Task: estimate the HSE06 result for Li2MnRuO6 (C2).
Answer: computed band gap 1.6 eV

Task: estimate the r2SCAN result for Nb3NiSi3 (C2/m).
Answer: unscreened plasma energy of free electrons 2.84 eV, least unscreened plasma energy over polarisations 2.48 eV, lowest plasmon 20.31 eV, sunlight absorbed by an opaque piece 45 %, daylight through a 10 nm film 24 % and width of hyperbolic range 0.00 eV